[r²SCAN] ferroelectric orthorhombic ZrO2, under biaxial strain of -1% in the (001) plane: hole eff. mass (directional harmonic avg.) = 1.995 m0, strain energy per atom = 3.210 meV atom⁻¹, mean in-plane stress σ_∥ (positive = tensile) = -4.613 GPa
[r²SCAN] InSn3 [Fm-3m]: DOS near E_F (about ±0.2 eV) = 0.573 states/eV per atom, ⟨v_F⟩ = 11.01 10⁵ m/s
[HSEsol] TiO2 [P3221]: calculated minimum direct band gap = 5.123 eV; vs measured: TiO2 (anatase, I41/amd): smallest direct gap 3.5 eV
[r²SCAN] H2ZrMoO6 [R-3]: average volume per atom = 9.1 Å3/atom
[PBEsol] Sn2GeSiO8 [P2/m], (001)-plane biaxial strain: -3%, cell clamped out of plane: calculated energy band gap = 2.32 eV
[vdW-DF-C09] Sn2Pt3Se10 [P-3m1] (remark: doubtful: it includes the strain energy of another functional's geometry): formation energy per atom = -0.33 eV/atom
[MACE-MPA-0 (machine-learned potential)] InAl2GaO6 [R3]: formation energy per atom = -2.47 eV/atom
[r²SCAN+SOC] In3Al2N5 [R3m], at the lattice parameters of In3Ga2N5: calculated energy band gap = 0.64 eV; vs measured: Al0.40In0.60N (alloy, P63mc): optical gap 2.3 eV (film, 298 K, apparent gap, high residual carrier concentration, optical transmittance)
[PBE] SnBiSbSe4, sheet: calculated energy band gap = 0.54 eV
[vdW-DF-cx] Zr2CN [P4/mmm], +2.25% axial strain along [100] at fixed cross-section: DOS at the Fermi level = 0.248 states/eV per atom, ⟨v_F⟩ = 7.880 10⁵ m/s, strain energy per atom = 9.176 meV atom⁻¹, uniaxial stress (tension positive) = 10.12 GPa
[PBEsol+U] GeSiO4 [Cmmm]: hole eff. mass (directional harmonic avg.) = 1.263 m0
[WC] KBaTi2O6 [P4/mmm], +2.4% biaxial strain in the (001) plane, other dimensions held: DOS near E_F (about ±0.2 eV) = 0.489 states/eV per atom